gaseous [(AlI3)2]⁺, doublet, rearranged, cation of: aluminium triiodide dimer by ωB97X-D3(BJ) => zero-point energy 0.197 eV, lowest harmonic wavenumber 32 cm-1, highest harmonic wavenumber 477 cm-1
gaseous Ta(NMe2)4⁺, singlet, cation of: tetrakis(dimethylamido)tantalum by ωB97X-D3(BJ) => zero-point energy 9.000 eV
gaseous InMe(OAc)⁻, singlet, anion of: (acetato)(methyl)indium by ωB97X-D3(BJ) => zero-point energy 2.291 eV
gaseous TiCpH, name: (cyclopentadienyl)hydridotitanium by ωB97X-D3(BJ) => zero-point energy 2.395 eV
gaseous YI2(OH)⁺, doublet, rearranged, cation of: hydroxodiiodoyttrium by ωB97X-D3(BJ) => zero-point energy 0.388 eV, lowest harmonic wavenumber 69 cm-1, highest harmonic wavenumber 3927 cm-1
gaseous AuF2⁺, triplet, cation of: gold difluoride by ωB97X-D3(BJ) => zero-point energy 0.098 eV
gaseous SiMe3(acac)⁺, doublet, in loosely held pieces, cation of: (acetylacetonato)trimethylsilane by ωB97X-D3(BJ) => zero-point energy 6.021 eV
gaseous Mo(CO)(CNMe)⁺, sextet, cation of: carbonyl(methyl isocyanide)molybdenum by ωB97X-D3(BJ) => zero-point energy 1.494 eV
gaseous SbMe2(SMe)⁺, doublet, cation of: (methanethiolato)dimethylantimony by ωB97X-D3(BJ) => zero-point energy 3.064 eV
gaseous In(allyl), name: (allyl)indium by ωB97X-D3(BJ) (remark: a structure keeps a stray imaginary mode) => zero-point energy 1.859 eV
gaseous RuI(CO)⁺, triplet, cation of: carbonyliodoruthenium by ωB97X-D3(BJ) => zero-point energy 0.245 eV
gaseous RuH2(PF3)4, name: dihydridotetrakis(trifluorophosphine)ruthenium by ωB97X-D3(BJ) => zero-point energy 1.632 eV